Relaxed structures from a DFT study of O on N's site next to Ti on Al's site in AlN (P63mc)

They can include metastable forms and reference structures, such as a clean host or a free molecule. Learned potentials proposed many of the starting structures, and made any amorphous part.

A periodic cell (Al149N149OTi, charge +1, net moment 1 μB), relaxed in DD-r2SCAN (23.6% exact exchange):
300
Lattice="15.468 0 0 -7.734 13.3956 0 0 0 14.8518" pbc="T T T"
Al -0.001 1.783 -0.001
Al -1.549 4.461 0.002
Al 1.546 4.461 0.002
Al 4.64 4.465 -0.001
Al 7.733 4.465 -0.001
Al 10.825 4.465 -0.001
Al -3.099 7.144 0.002
Al -0.001 7.147 0.016
Al 3.096 7.144 0.003
Al 6.187 7.144 -0.001
Al 9.278 7.144 -0.001
Al -1.547 9.824 0.01
Al 1.544 9.824 0.01
Al -6.19 12.502 -0.001
Al -0.001 12.506 -0.001
Al 3.095 12.504 -0.001
Al 6.187 12.502 -0.001
N -0.001 1.784 1.89
N 3.092 1.785 1.889
N 6.186 1.787 1.89
N 9.279 1.787 1.89
N 12.373 1.785 1.889
N -1.549 4.461 1.895
N 1.546 4.461 1.895
N 4.64 4.465 1.891
N 7.733 4.465 1.89
N 10.826 4.465 1.891
N -3.098 7.142 1.895
N -0.001 7.148 1.927
N 3.095 7.142 1.895
N 6.186 7.143 1.891
N 9.279 7.143 1.891
N -4.644 9.824 1.889
N -1.543 9.82 1.916
N 1.54 9.82 1.916
N 4.641 9.824 1.889
N 7.733 9.824 1.889
N -6.189 12.502 1.89
N -3.097 12.503 1.889
N -0.001 12.506 1.89
N 3.094 12.503 1.889
N 6.186 12.502 1.89
Al 1.546 0.891 2.472
Al 4.639 0.894 2.471
Al 7.733 0.897 2.473
Al 10.826 0.894 2.471
Al 13.919 0.891 2.472
Al -0.001 3.565 2.471
Al 3.097 3.567 2.471
Al 6.187 3.571 2.473
Al 9.278 3.571 2.473
Al 12.368 3.567 2.471
Al -1.56 6.242 2.466
Al 1.558 6.242 2.466
Al 4.645 6.248 2.474
Al 10.82 6.248 2.474
Al 7.733 6.25 2.473
Al -3.106 8.929 2.468
Al -0.001 8.935 2.499
Al 3.103 8.929 2.468
Al 6.189 8.93 2.471
Al 9.276 8.93 2.471
Al -4.644 11.61 2.472
Al -1.55 11.621 2.468
Al 1.547 11.621 2.468
Al 4.641 11.61 2.472
Al 7.733 11.609 2.473
N 1.546 0.891 4.364
N 4.639 0.896 4.362
N 7.733 0.895 4.366
N 10.826 0.896 4.362
N 13.919 0.891 4.364
N -0.001 3.567 4.364
N 3.096 3.568 4.363
N 6.186 3.572 4.365
N 9.279 3.572 4.365
N 12.369 3.568 4.363
N -1.557 6.24 4.371
N 1.554 6.24 4.371
N 4.64 6.249 4.368
N 10.825 6.249 4.368
N 7.733 6.25 4.366
N -3.109 8.926 4.358
N 3.106 8.926 4.358
N 6.189 8.928 4.362
N 9.276 8.928 4.362
N -4.642 11.609 4.365
N -1.55 11.621 4.359
N 1.547 11.621 4.359
N 4.639 11.609 4.365
N 7.733 11.608 4.364
N -0.001 8.919 4.466
Al -0.001 1.777 4.947
Al 3.093 1.782 4.947
Al 6.185 1.788 4.948
Al 9.28 1.788 4.948
Al 12.372 1.782 4.947
Al -1.554 4.442 4.94
Al 1.551 4.442 4.94
Al 4.642 4.462 4.948
Al 7.733 4.465 4.948
Al 10.823 4.462 4.948
Al -3.106 7.145 4.941
Al -0.001 7.093 4.862
Al 3.103 7.145 4.941
Al 6.189 7.144 4.948
Al 9.276 7.144 4.948
Al -4.656 9.825 4.948
Al -1.595 9.85 4.924
Al 1.592 9.85 4.924
Al 4.653 9.825 4.948
Al 7.733 9.823 4.948
Al -6.191 12.501 4.948
Al -3.102 12.511 4.947
Al -0.001 12.509 4.947
Al 3.1 12.512 4.948
Al 6.188 12.501 4.948
N -0.001 1.779 6.838
N 3.089 1.785 6.838
N 6.184 1.788 6.841
N 9.281 1.788 6.841
N 12.377 1.785 6.838
N -1.547 4.446 6.834
N 1.544 4.446 6.834
N 4.635 4.467 6.841
N 7.733 4.466 6.84
N 10.831 4.466 6.84
O -0.002 6.954 6.772
N -3.071 7.149 6.838
N 3.068 7.149 6.839
N 6.182 7.145 6.841
N 9.283 7.144 6.841
N -4.666 9.824 6.839
N 4.663 9.825 6.839
N 7.733 9.824 6.839
N -1.655 9.872 6.816
N 1.653 9.873 6.817
N -6.192 12.502 6.839
N -3.109 12.519 6.839
N -0.001 12.498 6.842
N 3.107 12.52 6.839
N 6.189 12.502 6.839
Ti -0.001 8.982 7.268
Al 1.545 0.888 7.426
Al 4.634 0.902 7.428
Al 7.733 0.899 7.426
Al 10.831 0.902 7.428
Al 13.92 0.888 7.426
Al -0.001 3.55 7.428
Al 3.1 3.559 7.427
Al 6.187 3.574 7.425
Al 9.278 3.574 7.425
Al 12.366 3.559 7.427
Al -1.599 6.186 7.438
Al 1.596 6.186 7.438
Al 4.643 6.249 7.425
Al 7.733 6.25 7.426
Al 10.822 6.249 7.425
Al -3.146 8.935 7.443
Al 3.143 8.936 7.443
Al 6.198 8.93 7.43
Al 9.267 8.93 7.43
Al -4.65 11.613 7.426
Al -1.572 11.65 7.435
Al 4.647 11.613 7.426
Al 7.733 11.609 7.426
Al 1.569 11.651 7.435
N 1.545 0.894 9.316
N 4.637 0.897 9.318
N 7.733 0.894 9.316
N 10.828 0.897 9.318
N 13.92 0.894 9.316
N -0.001 3.572 9.315
N 3.088 3.576 9.316
N 6.184 3.575 9.315
N 9.281 3.575 9.315
N 12.377 3.576 9.316
N -1.534 6.257 9.298
N 1.531 6.257 9.297
N 4.632 6.254 9.314
N 7.733 6.252 9.315
N 10.833 6.254 9.314
N -3.099 8.932 9.322
N -0.001 8.93 9.332
N 3.096 8.932 9.323
N 6.187 8.93 9.319
N 9.279 8.93 9.319
N -4.642 11.61 9.317
N -1.551 11.615 9.318
N 1.549 11.616 9.318
N 4.639 11.61 9.317
N 7.733 11.609 9.317
Al -0.001 1.782 9.904
Al 3.09 1.787 9.904
Al 6.185 1.788 9.902
Al 9.28 1.788 9.902
Al 12.375 1.787 9.904
Al -1.545 4.461 9.908
Al 1.542 4.461 9.908
Al 4.639 4.466 9.902
Al 7.733 4.466 9.901
Al 10.826 4.466 9.902
Al -3.094 7.149 9.908
Al 3.091 7.149 9.908
Al 6.186 7.145 9.902
Al 9.279 7.145 9.902
Al -0.001 7.156 9.92
Al -4.647 9.827 9.91
Al -1.547 9.83 9.907
Al 1.545 9.83 9.907
Al 4.645 9.827 9.91
Al 7.733 9.824 9.905
Al -6.19 12.503 9.902
Al -3.1 12.507 9.907
Al -0.001 12.506 9.907
Al 3.097 12.507 9.907
Al 6.187 12.503 9.902
N -0.001 1.788 11.793
N 3.091 1.788 11.793
N 6.186 1.787 11.792
N 9.28 1.787 11.792
N 12.374 1.788 11.793
N -1.547 4.47 11.794
N 1.544 4.47 11.794
N 4.638 4.467 11.791
N 7.733 4.466 11.791
N 10.827 4.467 11.791
N -3.089 7.143 11.795
N -0.001 7.142 11.803
N 3.086 7.143 11.795
N 6.184 7.144 11.792
N 9.281 7.144 11.792
N -4.641 9.823 11.798
N -1.549 9.825 11.798
N 1.546 9.825 11.798
N 4.638 9.823 11.798
N 7.733 9.823 11.794
N -6.189 12.503 11.792
N -3.095 12.503 11.796
N -0.001 12.502 11.796
N 3.092 12.504 11.796
N 6.186 12.503 11.792
Al 1.545 0.893 12.377
Al 4.639 0.895 12.377
Al 7.733 0.895 12.377
Al 10.826 0.895 12.377
Al 13.92 0.893 12.377
Al -0.001 3.572 12.38
Al 3.093 3.573 12.378
Al 6.186 3.573 12.376
Al 9.279 3.573 12.376
Al 12.372 3.573 12.378
Al -1.547 6.251 12.392
Al 1.544 6.251 12.392
Al 4.639 6.251 12.378
Al 7.733 6.251 12.376
Al 10.826 6.251 12.378
Al -3.094 8.932 12.383
Al -0.001 8.933 12.383
Al 3.092 8.932 12.383
Al 6.187 8.93 12.378
Al 9.278 8.93 12.378
Al -4.643 11.611 12.379
Al -1.549 11.611 12.383
Al 1.546 11.611 12.383
Al 4.64 11.611 12.379
Al 7.733 11.61 12.377
N 1.545 0.893 14.267
N 4.639 0.894 14.267
N 7.733 0.894 14.267
N 10.826 0.894 14.267
N 13.92 0.893 14.267
N -0.001 3.572 14.27
N 3.092 3.573 14.268
N 6.186 3.573 14.267
N 9.28 3.573 14.267
N 12.373 3.573 14.268
N -1.545 6.252 14.283
N 1.543 6.252 14.283
N 4.638 6.252 14.268
N 7.733 6.251 14.267
N 10.827 6.252 14.268
N -3.092 8.93 14.277
N -0.001 8.929 14.28
N 3.09 8.931 14.277
N 6.186 8.929 14.268
N 9.279 8.929 14.268
N -4.642 11.61 14.268
N -1.548 11.607 14.276
N 1.545 11.607 14.276
N 4.64 11.61 14.268
N 7.733 11.61 14.267
Al 3.092 1.785 14.85
Al 12.373 1.785 14.85
Al -4.645 9.825 14.85
Al 7.733 9.824 14.85
Al 6.186 1.787 14.85
Al 9.279 1.787 14.85
Al 4.642 9.825 14.85
Al -3.097 12.504 14.85

A periodic cell (Al149N149OTi, net moment 2 μB), relaxed in DD-r2SCAN (23.6% exact exchange):
300
Lattice="15.468 0 0 -7.734 13.3956 0 0 0 14.8518" pbc="T T T"
Al -0.005 1.784 0.002
Al 3.098 1.78 0.001
Al 9.28 1.786 -0.001
Al 12.374 1.786 0
Al 1.547 4.414 0.004
Al -1.547 4.465 0
Al 7.736 4.465 -0.001
Al 10.827 4.465 0
Al -3.099 7.142 0.002
Al -0.045 7.171 0.004
Al -4.638 9.825 0
Al -1.55 9.831 0.001
Al 7.742 9.829 -0.001
Al -6.185 12.505 0
Al -3.093 12.504 -0.001
Al 3.094 12.506 -0.001
N 1.543 4.265 1.842
N -0.176 7.242 1.842
O 3.365 7.301 1.795
N -0.02 1.75 1.89
N 3.113 1.752 1.889
N 6.187 1.789 1.891
N 9.278 1.785 1.89
N 12.368 1.782 1.892
N -1.552 4.463 1.893
N 4.626 4.484 1.889
N 7.731 4.467 1.892
N 10.821 4.463 1.892
N -3.135 7.146 1.89
N 9.279 7.147 1.889
N 6.222 7.156 1.884
N -4.643 9.827 1.89
N 1.556 9.802 1.889
N 4.667 9.849 1.884
N 7.744 9.829 1.889
N -1.568 9.858 1.889
N -6.185 12.499 1.89
N -3.093 12.503 1.89
N 0.002 12.502 1.891
N 3.093 12.5 1.892
N 6.188 12.5 1.889
Ti 1.564 6.262 2.343
Al 1.545 0.89 2.472
Al 4.647 0.882 2.48
Al 7.734 0.894 2.476
Al 10.823 0.893 2.476
Al 13.912 0.884 2.479
Al -0.013 3.534 2.479
Al 3.09 3.529 2.478
Al 6.185 3.572 2.474
Al 9.278 3.569 2.476
Al 12.371 3.571 2.476
Al 4.725 6.25 2.479
Al 10.815 6.249 2.479
Al -1.587 6.26 2.479
Al 7.752 6.251 2.478
Al -3.097 8.932 2.472
Al 6.207 8.943 2.475
Al 9.286 8.932 2.475
Al -0.04 8.95 2.478
Al 3.134 9.005 2.479
Al -4.639 11.611 2.475
Al -1.553 11.621 2.48
Al 1.545 11.608 2.474
Al 4.649 11.626 2.478
Al 7.738 11.614 2.475
N 4.633 6.263 4.346
N 3.1 8.919 4.346
N 1.546 0.892 4.367
N 4.642 0.891 4.371
N 7.732 0.893 4.366
N 10.824 0.89 4.367
N 13.915 0.888 4.371
N -0.009 3.563 4.373
N 3.095 3.566 4.37
N 6.181 3.577 4.365
N 9.276 3.571 4.367
N 12.369 3.569 4.368
N -1.559 6.249 4.373
N 10.819 6.249 4.371
N 7.73 6.252 4.368
N -3.095 8.931 4.367
N -0.005 8.935 4.37
N 6.189 8.932 4.365
N 9.28 8.93 4.367
N -4.64 11.61 4.367
N -1.548 11.613 4.371
N 1.547 11.603 4.365
N 4.639 11.607 4.368
N 7.733 11.61 4.367
N 1.549 6.253 4.48
Al 4.63 4.467 4.95
Al 1.542 9.814 4.95
Al -0.003 1.783 4.954
Al 3.092 1.784 4.954
Al 6.185 1.787 4.951
Al 9.279 1.785 4.951
Al 12.371 1.785 4.952
Al -1.548 4.465 4.952
Al 1.54 4.468 4.955
Al 7.731 4.465 4.952
Al 10.825 4.464 4.952
Al -3.098 7.144 4.954
Al -0.001 7.137 4.955
Al 3.079 7.137 4.976
Al 6.187 7.149 4.955
Al 9.279 7.145 4.955
Al -4.64 9.824 4.95
Al -1.55 9.824 4.954
Al 4.644 9.822 4.955
Al 7.737 9.826 4.952
Al -6.187 12.503 4.95
Al -3.095 12.502 4.955
Al -0.001 12.501 4.951
Al 3.091 12.501 4.952
Al 6.187 12.501 4.955
N -0.003 1.781 6.845
N 3.094 1.784 6.846
N 6.187 1.788 6.842
N 9.279 1.786 6.842
N 12.371 1.784 6.842
N -1.549 4.464 6.847
N 4.638 4.472 6.842
N 7.732 4.466 6.842
N 10.824 4.464 6.842
N -3.1 7.145 6.845
N 6.185 7.144 6.843
N 9.277 7.145 6.844
N -4.642 9.824 6.841
N -1.549 9.826 6.846
N 1.551 9.819 6.842
N 4.639 9.823 6.843
N 7.732 9.823 6.843
N -6.188 12.501 6.841
N -3.094 12.503 6.845
N 0.001 12.502 6.842
N 3.092 12.501 6.842
N 6.186 12.5 6.844
N 1.545 4.451 6.857
N -0.013 7.151 6.857
N 3.108 7.153 6.864
Al 1.546 0.892 7.426
Al 4.64 0.893 7.426
Al 7.733 0.893 7.426
Al 10.826 0.893 7.426
Al 13.919 0.892 7.426
Al -0.002 3.569 7.43
Al 3.091 3.571 7.431
Al 6.185 3.574 7.425
Al 9.279 3.571 7.426
Al 12.372 3.571 7.425
Al 1.543 6.25 7.408
Al -1.551 6.252 7.43
Al 4.641 6.253 7.441
Al 7.733 6.251 7.427
Al 10.825 6.25 7.426
Al -3.095 8.93 7.426
Al -0.003 8.929 7.431
Al 3.095 8.931 7.441
Al 6.187 8.931 7.428
Al 9.281 8.931 7.427
Al -4.641 11.609 7.426
Al -1.548 11.61 7.426
Al 1.546 11.608 7.425
Al 4.639 11.61 7.427
Al 7.734 11.61 7.427
N 1.546 0.892 9.316
N 4.641 0.893 9.317
N 7.733 0.893 9.316
N 10.826 0.892 9.317
N 13.919 0.892 9.316
N -0.001 3.571 9.323
N 3.095 3.573 9.324
N 6.187 3.572 9.316
N 9.279 3.572 9.317
N 12.371 3.571 9.315
N -1.548 6.252 9.323
N 1.548 6.252 9.315
N 4.641 6.252 9.332
N 7.733 6.251 9.318
N 10.825 6.25 9.316
N -3.095 8.931 9.316
N 0.001 8.932 9.324
N 3.094 8.931 9.332
N 6.187 8.931 9.319
N 9.281 8.931 9.317
N -4.641 11.61 9.317
N -1.547 11.611 9.317
N 1.546 11.61 9.316
N 4.64 11.609 9.318
N 7.734 11.61 9.317
Al -0.001 1.785 9.899
Al 3.093 1.784 9.899
Al 6.187 1.786 9.9
Al 9.28 1.786 9.901
Al 12.373 1.786 9.9
Al -1.55 4.464 9.898
Al 1.545 4.47 9.903
Al 4.642 4.463 9.903
Al 7.734 4.464 9.9
Al 10.827 4.465 9.9
Al -3.096 7.145 9.899
Al 0.003 7.141 9.903
Al 3.087 7.141 9.91
Al 6.19 7.146 9.904
Al 9.281 7.145 9.9
Al -4.64 9.824 9.901
Al -1.549 9.824 9.899
Al 1.545 9.827 9.903
Al 4.643 9.826 9.904
Al 7.736 9.825 9.901
Al -6.187 12.503 9.901
Al -3.094 12.503 9.899
Al -0.001 12.503 9.9
Al 3.092 12.503 9.9
Al 6.188 12.504 9.9
N 0 1.783 11.788
N 3.093 1.783 11.788
N 6.188 1.787 11.791
N 9.28 1.786 11.792
N 12.373 1.786 11.791
N -1.552 4.463 11.785
N 1.546 4.473 11.805
N 4.645 4.465 11.792
N 7.734 4.465 11.792
N 10.826 4.465 11.791
N -3.096 7.147 11.788
N 0.006 7.141 11.805
N 3.09 7.143 11.817
N 6.191 7.147 11.795
N 9.282 7.146 11.79
N -4.64 9.825 11.792
N -1.55 9.825 11.788
N 1.548 9.828 11.792
N 4.644 9.826 11.795
N 7.736 9.825 11.792
N -6.186 12.503 11.792
N -3.094 12.503 11.789
N 0 12.504 11.791
N 3.093 12.504 11.792
N 6.188 12.503 11.79
Al 1.546 0.894 12.376
Al 4.64 0.892 12.374
Al 7.734 0.893 12.376
Al 10.827 0.895 12.376
Al 13.921 0.895 12.374
Al -0.007 3.569 12.369
Al 3.097 3.568 12.369
Al 6.19 3.57 12.377
Al 9.282 3.572 12.376
Al 12.373 3.572 12.377
Al -1.553 6.247 12.369
Al 1.542 6.249 12.411
Al 4.65 6.247 12.369
Al 7.74 6.25 12.373
Al 10.828 6.251 12.374
Al -3.093 8.93 12.376
Al -0.003 8.936 12.369
Al 3.094 8.941 12.369
Al 6.192 8.934 12.375
Al 9.284 8.931 12.375
Al -4.64 11.61 12.376
Al -1.548 11.611 12.374
Al 1.546 11.613 12.377
Al 4.642 11.616 12.373
Al 7.736 11.612 12.375
N -0.013 3.565 14.249
N 3.108 3.563 14.249
N -1.56 6.244 14.249
N -0.001 8.948 14.249
N 1.547 0.895 14.267
N 4.644 0.891 14.263
N 7.734 0.894 14.267
N 10.826 0.893 14.267
N 13.917 0.892 14.263
N 6.189 3.573 14.27
N 9.28 3.571 14.267
N 12.371 3.57 14.267
N 7.741 6.25 14.263
N 10.824 6.249 14.263
N 4.656 6.252 14.268
N -3.093 8.93 14.267
N 3.101 8.945 14.268
N 6.193 8.934 14.267
N 9.283 8.931 14.266
N -4.639 11.611 14.267
N -1.547 11.614 14.263
N 1.548 11.611 14.27
N 4.642 11.617 14.263
N 7.735 11.612 14.266
N 1.557 6.258 14.355
Al 4.638 4.46 14.844
Al 6.208 7.15 14.844
Al 3.133 7.168 14.79
Al 1.54 9.825 14.844
Al 4.655 9.84 14.844
Al 6.186 1.784 14.85
Al 9.286 7.145 14.85
Al -0.002 12.504 14.85
Al 6.19 12.508 14.85

A periodic cell (Al149N149OTi, charge -1, net moment 3 μB), relaxed in DD-r2SCAN (23.6% exact exchange):
300
Lattice="15.468 0 0 -7.734 13.3956 0 0 0 14.8518" pbc="T T T"
Al -0.004 1.79 0.004
Al 3.097 1.796 0.02
Al 6.188 1.786 0.001
Al 9.28 1.787 0
Al 12.375 1.789 0.001
Al -1.545 4.466 0
Al 7.733 4.462 0.002
Al 10.827 4.466 0.003
Al -3.095 7.141 0.008
Al 6.181 7.137 0.021
Al 9.276 7.143 0.006
Al -0.024 7.16 0.026
Al -4.641 9.824 0.005
Al -1.547 9.826 0.005
Al 7.733 9.823 0.005
Al -6.186 12.508 0.006
Al -3.094 12.507 0.004
Al -0.003 12.505 -0.001
Al 6.19 12.51 0
O 3.359 7.442 1.697
N 1.497 4.222 1.801
N -0.029 1.742 1.89
N 3.115 1.779 1.903
N 6.202 1.77 1.891
N 9.281 1.784 1.892
N 12.368 1.783 1.893
N 4.7 4.418 1.852
N -1.563 4.461 1.891
N 7.746 4.46 1.892
N 10.822 4.463 1.893
N -3.126 7.142 1.894
N 6.152 7.123 1.909
N 9.262 7.142 1.895
N -0.119 7.215 1.864
N -4.646 9.824 1.894
N -1.561 9.849 1.893
N 1.548 9.825 1.882
N 7.732 9.82 1.894
N 4.672 9.876 1.883
N -6.186 12.502 1.894
N -3.094 12.504 1.893
N 0.001 12.501 1.891
N 3.093 12.506 1.892
N 6.19 12.505 1.889
Ti 1.731 6.201 2.368
Al 1.553 0.908 2.471
Al 4.642 0.896 2.479
Al 7.739 0.887 2.478
Al 10.825 0.895 2.477
Al 13.912 0.883 2.481
Al -0.026 3.529 2.475
Al 3.089 3.629 2.485
Al 6.207 3.555 2.474
Al 9.283 3.571 2.478
Al 12.37 3.574 2.477
Al 4.549 6.187 2.502
Al 7.71 6.246 2.479
Al 10.811 6.25 2.478
Al -1.555 6.26 2.479
Al -3.094 8.928 2.474
Al -0.023 8.93 2.479
Al 6.183 8.918 2.475
Al 9.278 8.928 2.477
Al 3.13 9.041 2.47
Al -4.64 11.612 2.476
Al -1.553 11.617 2.479
Al 1.543 11.613 2.474
Al 4.652 11.636 2.48
Al 7.735 11.61 2.474
N 3.101 8.921 4.34
N 1.545 0.89 4.369
N 4.646 0.887 4.373
N 7.738 0.888 4.37
N 10.826 0.89 4.368
N 13.914 0.887 4.373
N -0.01 3.561 4.372
N 3.101 3.559 4.391
N 6.192 3.566 4.37
N 9.281 3.569 4.37
N 12.37 3.569 4.371
N 7.738 6.249 4.372
N 10.819 6.249 4.371
N -1.566 6.25 4.375
N 4.666 6.255 4.399
N -3.097 8.931 4.369
N -0.009 8.941 4.373
N 6.19 8.933 4.369
N 9.28 8.93 4.369
N -4.641 11.609 4.369
N -1.548 11.613 4.371
N 1.549 11.603 4.366
N 4.64 11.609 4.371
N 7.733 11.609 4.367
N 1.518 6.258 4.546
Al 3.095 1.784 4.949
Al 1.548 4.474 4.949
Al 3.079 7.114 4.947
Al 1.545 9.808 4.947
Al 7.734 9.825 4.95
Al -6.188 12.504 4.947
Al -0.001 1.785 4.952
Al 6.188 1.783 4.952
Al 9.281 1.785 4.952
Al 12.373 1.786 4.952
Al -1.544 4.467 4.951
Al 4.637 4.464 4.957
Al 7.733 4.464 4.952
Al 10.827 4.465 4.952
Al -3.1 7.143 4.951
Al -0.012 7.144 4.961
Al 6.195 7.145 4.957
Al 9.279 7.143 4.952
Al -4.641 9.824 4.95
Al -1.55 9.825 4.952
Al 4.643 9.818 4.952
Al -3.094 12.502 4.953
Al 0.001 12.498 4.951
Al 3.092 12.5 4.951
Al 6.188 12.501 4.955
N -0.004 1.779 6.845
N 3.095 1.776 6.847
N 6.19 1.783 6.844
N 9.281 1.785 6.843
N 12.372 1.784 6.843
N -1.55 4.464 6.848
N 7.736 4.465 6.845
N 10.825 4.465 6.844
N -3.103 7.146 6.846
N 9.28 7.146 6.845
N -4.643 9.824 6.843
N -1.552 9.828 6.846
N 1.55 9.82 6.841
N 4.64 9.825 6.842
N 7.735 9.825 6.842
N -6.188 12.5 6.841
N -3.095 12.5 6.844
N 0.001 12.5 6.843
N 3.093 12.502 6.842
N 6.187 12.5 6.845
N 1.544 4.442 6.862
N 4.644 4.463 6.853
N 6.198 7.149 6.852
N -0.028 7.158 6.868
N 3.112 7.157 6.859
Al 1.547 0.891 7.423
Al 4.64 0.891 7.424
Al 7.735 0.891 7.425
Al 10.827 0.892 7.426
Al 13.92 0.892 7.425
Al -0.001 3.569 7.427
Al 3.091 3.567 7.424
Al 6.188 3.571 7.425
Al 9.281 3.571 7.426
Al 12.373 3.572 7.424
Al -1.554 6.253 7.43
Al 1.543 6.251 7.377
Al 4.644 6.254 7.424
Al 7.736 6.251 7.428
Al 10.825 6.251 7.427
Al -3.096 8.93 7.426
Al -0.006 8.932 7.429
Al 3.096 8.927 7.432
Al 6.189 8.931 7.426
Al 9.28 8.931 7.427
Al -4.642 11.609 7.426
Al -1.549 11.61 7.426
Al 1.547 11.606 7.422
Al 4.64 11.609 7.424
Al 7.735 11.609 7.426
N 1.546 0.89 9.314
N 4.642 0.89 9.315
N 7.735 0.892 9.316
N 10.826 0.893 9.316
N 13.918 0.892 9.315
N -0.005 3.57 9.321
N 3.095 3.569 9.319
N 6.192 3.569 9.316
N 9.281 3.571 9.317
N 12.37 3.57 9.314
N -1.553 6.251 9.323
N 1.546 6.253 9.299
N 4.643 6.252 9.321
N 7.736 6.251 9.318
N 10.825 6.251 9.319
N -3.096 8.931 9.318
N -0.002 8.936 9.322
N 3.094 8.935 9.326
N 6.189 8.934 9.317
N 9.28 8.931 9.319
N -4.642 11.609 9.318
N -1.548 11.611 9.318
N 1.546 11.612 9.313
N 4.64 11.612 9.315
N 7.735 11.609 9.318
Al 0 1.784 9.896
Al 3.093 1.784 9.895
Al 6.187 1.784 9.898
Al 9.28 1.786 9.901
Al 12.374 1.787 9.899
Al -1.551 4.465 9.896
Al 1.546 4.472 9.889
Al 4.642 4.463 9.891
Al 7.735 4.465 9.9
Al 10.827 4.465 9.901
Al -3.096 7.145 9.903
Al 0.004 7.141 9.891
Al 3.087 7.14 9.893
Al 6.189 7.145 9.897
Al 9.28 7.144 9.904
Al -4.641 9.824 9.904
Al -1.55 9.824 9.901
Al 1.543 9.827 9.896
Al 4.644 9.826 9.898
Al 7.734 9.824 9.904
Al -6.187 12.504 9.903
Al -3.095 12.503 9.902
Al -0.001 12.503 9.899
Al 3.093 12.503 9.898
Al 6.188 12.504 9.899
N 0.001 1.781 11.783
N 3.093 1.781 11.782
N 6.187 1.783 11.786
N 9.28 1.787 11.791
N 12.373 1.787 11.789
N -1.555 4.466 11.781
N 1.546 4.472 11.789
N 4.647 4.463 11.778
N 7.737 4.467 11.789
N 10.826 4.466 11.791
N -3.097 7.147 11.792
N 0.004 7.143 11.792
N 3.09 7.146 11.799
N 6.191 7.147 11.786
N 9.279 7.146 11.795
N -4.642 9.824 11.795
N -1.551 9.825 11.79
N 1.542 9.832 11.782
N 4.648 9.83 11.785
N 7.734 9.824 11.795
N -6.187 12.503 11.794
N -3.095 12.503 11.792
N -0.002 12.504 11.79
N 3.093 12.505 11.789
N 6.189 12.504 11.789
Al 3.093 8.947 12.349
Al 1.548 0.897 12.38
Al 4.638 0.895 12.378
Al 7.733 0.894 12.376
Al 10.828 0.896 12.376
Al 13.922 0.896 12.374
Al -0.008 3.57 12.358
Al 3.097 3.569 12.36
Al 6.191 3.569 12.368
Al 9.281 3.573 12.377
Al 12.374 3.574 12.377
Al 4.648 6.246 12.359
Al -1.549 6.25 12.373
Al 1.543 6.25 12.397
Al 7.732 6.252 12.38
Al 10.827 6.252 12.38
Al -3.094 8.93 12.381
Al -0.002 8.932 12.37
Al 6.188 8.929 12.379
Al 9.281 8.931 12.381
Al -4.641 11.611 12.38
Al -1.549 11.61 12.377
Al 1.545 11.614 12.374
Al 4.642 11.616 12.372
Al 7.735 11.611 12.379
N -0.022 3.563 14.23
N 3.108 3.563 14.233
N 4.649 6.246 14.247
N 3.097 8.966 14.23
N 1.548 0.898 14.271
N 4.642 0.893 14.266
N 7.736 0.893 14.265
N 10.827 0.896 14.266
N 13.917 0.893 14.261
N 6.199 3.565 14.25
N 9.281 3.572 14.266
N 12.369 3.572 14.266
N -1.554 6.248 14.255
N 1.558 6.26 14.324
N 7.729 6.251 14.271
N 10.822 6.251 14.268
N -3.094 8.93 14.27
N -0.001 8.943 14.251
N 6.185 8.927 14.271
N 9.28 8.93 14.27
N -4.641 11.61 14.27
N -1.548 11.613 14.265
N 1.546 11.618 14.265
N 4.643 11.622 14.259
N 7.734 11.61 14.27
Al 1.544 4.416 14.841
Al 4.645 4.452 14.839
Al 3.131 7.183 14.761
Al 1.541 9.829 14.837
Al 4.648 9.841 14.844
Al 3.094 12.507 14.85
